r2SCAN predicts that AuGaI4 (I-4, No. 82) has an ion-clamped dielectric constant (r²SCAN) of 5.15.
r2SCAN predicts that MnIr (P-6m2, No. 187) has a G of 115 GPa and a modulus of elasticity of 290 GPa.
r2SCAN predicts that ScMo2O6 (P4_2/mnm, No. 136) (without spin polarization) has a volume per atom of 11.3 Å3/atom.
HSE06 predicts that ScSbTe (Pnma, No. 62) has a computed Eg^dir of 0.77 eV.
r2SCAN predicts that NaOCN (R3m, No. 160) has a density of 1.94 g/cc, a decomposition energy ΔEd (compound minus competing phases) of 79 meV/atom and a cohesive energy of 5.12 eV atom⁻¹. Measurements on it find a density of 1.937 g/cm³ (F5_1 type).
AFQMC on cohesion (with the RPA's size correction) predicts that Rb2KInF6 (Fm-3m) has an AFQMC atomization energy per atom of 3.99 eV atom⁻¹ and a relative correlation contribution to the cohesive energy of 30 %.
r2SCAN+rVV10 predicts that LiBeAs (P4/nmm, No. 129) has a compression modulus of 58 GPa.
r2SCAN+DMFT at 600 K with a fixed double counting, paramagnetic gives MgMnGe (P-62m, No. 189) (double counting: fixed, bands: r2scan, kelvin: 600) a DMFT gap in the paramagnetic phase of 0.0 eV, a largest persistent on-site moment along one axis in the paramagnetic DMFT solution of 3.15 μ_B and a largest unscreened (instantaneous) local moment along one axis within DMFT of 3.38 μ_B.
the RPA on the bulk modulus (on r2SCAN's orbitals) gives Ti3Ta2C4 (P-3m1, No. 164) a RPA bulk modulus of 259 GPa.
r2SCAN gives DyFe2Al (P-3m1, No. 164) (remark: 4f moments left out) a net spin moment of 1.08 μB per atom.
r2SCAN+DMFT at 600 K, paramagnetic predicts that SrCu3Hf4O12 (Im-3, No. 204) (double counting: following, bands: r2scan, kelvin: 600) has a largest persistent on-site moment along one axis in the paramagnetic DMFT solution of 0.84 μ_B and a largest unscreened (instantaneous) local moment along one axis within DMFT of 0.93 μ_B.
r2SCAN gives the (130) surface plane of La8Ge5Te (I-4, No. 82) a surface energy σ of 0.91 J/m^2.
r2SCAN gives Mg4HgO5 (C2/m) an enthalpy of formation of -2.33 eV atom⁻¹.
r2SCAN gives Ag2SiSe3 (P2_1/c, No. 14) a net spin moment of 0.00 μB per atom.
r2SCAN+rVV10 predicts that Hg2SiSe2S2 (C2) has a first-step gravimetric O2 capacity of 4.9 %.
r2SCAN+rVV10 gives the (110) surface of Tl2S3 (Cc) a surface energy σ of 0.35 J/m^2.
r2SCAN predicts that Sr3Y2O6 (I4/mmm, No. 139) has a density of 4.74 g/cc, a decomposition energy ΔEd (compound minus competing phases) of 179 meV/atom and a cohesive energy of 6.00 eV atom⁻¹.
PBEsol predicts that Ti2VIn (P4/mmm, No. 123) has a G of 57 GPa and a modulus of elasticity of 149 GPa.
r2SCAN+rVV10 gives KCdGeAs2 (P-1) an enthalpy of formation of -0.39 eV atom⁻¹.
r2SCAN+U predicts that BaV10O15 (Cmce, No. 64) has a compression modulus of 174 GPa.
r2SCAN predicts that the (021) surface plane of Sm2Pt3Ge5 (Ibam, No. 72) has a vacuum work function of 4.24 eV.
r2SCAN+rVV10 gives the (101) surface plane of tetragonal AgInS2 a surface energy σ of 0.55 J/m^2.
r2SCAN predicts that Ba4Fe4O11 (Amm2, No. 38) has a net spin moment of 0.00 μB per atom.
r2SCAN gives the (131) surface plane of Ti3ON (C2/m, No. 12) a surface energy σ of 1.55 J/m^2.
HSE06 gives LiSb3O4Cl2 (Amm2, No. 38) a computed Eg^dir of 3.52 eV.
HSE06 predicts that Rb2LiVS4 (Fddd, No. 70) has a computed electronic band gap of 2.58 eV.
r2SCAN gives Ba2Ru3O10 (C2/m, No. 12) a net spin moment of 0.01 μB per atom.
r2SCAN gives RbInTe2 (I4/mcm) a volume per atom of 37.4 Å3/atom.
r2SCAN gives Rb2CrSe3 (Cmcm) a max. atomic moment of 2.36 μ_B, a saturation magnetization of 0.12 T, a modulus of the electron spin polarization P(EF) of 100 % and a lowest energy among non-FM spin configurations, referenced to FM of 17 meV per magnetic atom.
HSE06 predicts that Mg2NbN3 (C2/c) has a computed electronic band gap of 2.30 eV.
AMSET (on r2SCAN's bands) gives ZnSnAsP (Cc) (light: 520, lifetime: 1, gap: HSE06, bands: semilocal) a μn in the cell of 5313.5 cm2/V·s and a hole drift mobility in the PV cell of 342.5 cm2/V·s.
HSE06 gives Zr3SiO8 (I-42m, No. 121) a computed electronic band gap of 5.66 eV.